First-principles data

According to r2SCAN meta-GGA, a substitutional carbon impurity at the aluminum site in wurtzite AlN (charge -1, Cs symmetry) has a ⟨d(C–N)⟩ over 3 N neighbors of the defect C of 1.594 Å and a net spin magnetic moment of 0 μB.
At the RPBE at r²SCAN's lattice level, a carbon interstitial in beta-Si3N4 (charge +4, Cs symmetry) shows a ⟨d(C–N)⟩ over 3 N neighbors of the defect C of 1.371 Å.